Computed values

crystal & symmetry & case & functional & remark & result \\
\hline
Mn$_{3}$Ni$_{5}$ & #65 & - & SOGGA & - & density of states within about 0.2 eV of the Fermi energy 0.851 states/eV per atom; spin polarisation in the vicinity of the Fermi level 18.93 %; highest spin magnetic moment among all atomic sites 3.287 Bohr magnetons \\
NiTa$_{3}$ & #223 & on the lattice of Ta3Ru & OFR2 & doubtful: the average over energy may be far from the value at the Fermi level itself, and can even change the other way & density of states within about 0.2 eV of the Fermi energy 0.990 states/eV per atom \\
MnRuSi$_{2}$ & #4 & on the lattice of MnFeSi2 & DFT-r2SCAN & - & net magnetization 0.3 μB per atom \\
Co$_{3}$Zn & #166 & - & optPBE-vdW & - & net magnetization 1.1 μB per atom \\
AuIn$_{2}$IrMg$_{4}$ & #187 & - & mBEEF & - & enthalpy of formation -0.4 eV atom⁻¹ \\
Ga$_{3}$In$_{5}$Te$_{8}$ & #156 & - & rev-vdW-DF2 & - & enthalpy of formation -0.3 eV atom⁻¹ \\
AgAuCu$_{3}$In & #156 & - & DFT-HSE06 & - & V/N 15 A^3/atom \\
Pd$_{5}$Pt$_{6}$Si & #65 & - & DFT-r2SCAN & - & enthalpy of formation -0.2 eV atom⁻¹ \\